First-principles data

- LaNbSi3 (P63/mmc): r2SCAN formation energy per atom -0.68 eV per atom
- BaGdSb (#129), (0 0 1) surface plane: r2SCAN workfunction 2.10 eV
- Hf2TiN3 (#164): r2SCAN cell volume per atom 10.9 Å³ per atom
- rhombohedral Bi2Te3: vdW-DF-cx crystallographic density D_x 7.84 g/cc, E_hull (compound itself excluded from the hull) -54 meV atom⁻¹; vs experiment: density = 7.74 g/cm³ (hexagonal, 298 K)
- Hf2Co (#227): PBEsol+DMFT at 600 K with a fixed double counting, paramagnetic calculated paramagnetic-phase band gap from dynamical mean-field theory 0.0 eV, DMFT mass renormalization 1.10, Sommerfeld parameter γ per f.u. in dynamical mean-field theory (DMFT) 7.0 mJ/(mol K²), maximum instantaneous local moment along a single axis (DMFT) 1.45 Bohr magnetons, largest persistent on-site moment along one axis in the paramagnetic DMFT solution 0.09 Bohr magnetons; vs experiment: band gap = 0 eV (E9_3, a metal, no gap)
- cubic BaNbO3, (1 0 0) surface plane: r2SCAN surface energy per unit area 1.27 J/m^2
- Sc2NiSi (P21/m), (012) surface, no spin: r2SCAN workfunction 3.42 eV
- V5Se8 (C2/m): r2SCAN+rVV10 formation energy per atom -0.99 eV per atom
- inverse Heusler Mn2RuGa: r2SCAN formation energy per atom -0.29 eV per atom
- Mn2B3 (Cmcm), (131) surface: r2SCAN workfunction 4.82 eV
- TiCoPt (P4/nmm), (111) surface: r2SCAN workfunction 4.40 eV
- Zr2TlC MAX phase: r2SCAN bulk modulus K 126 GPa
- gamma′-Ni3Ga: r2SCAN G 91 GPa, Young modulus 237 GPa
- Cr3AlB4 (Pmmm): r2SCAN+DMFT at 600 K with a fixed double counting relative DMFT spectral weight of the magnetic ions at the poorer gap edge (taken as 0 for no gap or a gap set by a wide band) 0.00 %, DMFT average long-lived local moment per Cr atom 0.23 Bohr magnetons
- GdGaSn2 (Cmcm): r2SCAN cell volume per atom 25.5 Å³ per atom
- TiTaTe4 (#164), (0001) surface plane: r2SCAN+rVV10 surface energy per unit area 0.20 J/m^2
- Ba2InNbO6 (#225): r2SCAN bulk modulus K 157 GPa
- tetragonal TlInSe2 (#140): a learned potential, Reuss's bound at 300 K, on a structure that the potential relaxed and DFT didn't Reuss-averaged bulk modulus B_R at room temperature (ML potential) 29.6 GPa
- BaPtH6 (#166): HSE06 calculated E_g 3.92 eV
- Bi2SeS2 (#62): r2SCAN+rVV10 magnetic moment 0.00 μB/atom
- CaCo3Si2 (#74): r2SCAN formation energy per atom -0.40 eV per atom
- Sc2IrIn8 (#123): the RPA on formation and cohesion (on r2SCAN's orbitals) RPA cohesive energy 3.50 eV per atom
- Lu2Cu(SO4)2(TeO3)2 (P-1): HSE06 calculated smallest direct band-gap energy E_g,dir 4.41 eV, calculated electronic band gap E_g with SOC included 4.39 eV
- MnVOF5·4H2O (#4), (0 0 1) surface plane: r2SCAN+U+rVV10 ionisation energy 6.61 eV
- infinite-layer SrFeO2 (P4/mmm), (112) surface: r2SCAN (remark: may be polar) surface energy per unit area 1.48 J/m^2
- elpasolite Cs2KScCl6 (Fm-3m): r2SCAN bulk modulus K 20 GPa
- MgV4O10 (#4): r2SCAN+U formation energy per atom -2.46 eV per atom
- NiGeO3 (R-3): r2SCAN+U bulk modulus K 216 GPa
- ZnInPSe (R3m): r2SCAN+rVV10 G 30 GPa, Young modulus 79 GPa
- BaSn3 (I4/mmm): r2SCAN crystallographic density D_x 6.43 g/cc, E_hull (compound itself excluded from the hull) 46 meV atom⁻¹, cohesive energy per atom 3.43 eV per atom, electronic density of states at the Fermi level N(E_F) 0.42 per eV per atom
- RuIrO4 (#65): r2SCAN cell volume per atom 10.5 Å³ per atom
- AgCu3V4O12 (#204): r2SCAN bulk modulus K 242 GPa